{"compound": "Zr4Ti3", "space_group": "P6_3/m", "method": "r²SCAN", "incompressibility [GPa]": 101}
{"compound": "hexagonal Laves phase TaFe2", "method": "r²SCAN", "incompressibility [GPa]": 194}
{"compound": "Mn2AlCr3S8", "space_group": "R-3m", "method": "r²SCAN", "incompressibility [GPa]": 89}
{"compound": "ZrCuGe", "space_group": "Pnma", "method": "GGA-PBEsol", "incompressibility [GPa]": 150}
{"compound": "RbLiS", "space_group": "P4/nmm", "method": "r²SCAN", "incompressibility [GPa]": 27}
{"compound": "chalcopyrite AgAlSe2", "space_group": "I-42d", "method": "r2SCAN+rVV10", "incompressibility [GPa]": 62}
{"compound": "Sr2Fe2O5", "space_group": "Fmmm", "method": "r²SCAN", "incompressibility [GPa]": 121}
{"compound": "PdInSb", "space_group": "F-43m", "method": "r2SCAN+rVV10", "incompressibility [GPa]": 96}
{"compound": "Tm6NpO12", "space_group": "R-3", "method": "r²SCAN", "incompressibility [GPa]": 160}
{"compound": "ScNiZn", "space_group": "Cmcm", "method": "r²SCAN", "incompressibility [GPa]": 115}
{"compound": "Cu16ZnFe7Sn8Se32", "space_group": "I-42m", "method": "r²SCAN", "incompressibility [GPa]": 64}
{"compound": "ZnTiNb2O8", "space_group": "P2", "method": "r²SCAN", "incompressibility [GPa]": 175}
{"compound": "NbMnGe", "space_group": "P-62m", "method": "r²SCAN", "incompressibility [GPa]": 153}
{"compound": "Sc4C2Se", "space_group": "R-3m", "method": "r²SCAN", "incompressibility [GPa]": 93}
{"compound": "Zr3SiO", "space_group": "Cmcm", "method": "r2SCAN+rVV10", "incompressibility [GPa]": 166}
{"compound": "AgCuS", "space_group": "Pnma", "method": "r²SCAN", "incompressibility [GPa]": 48}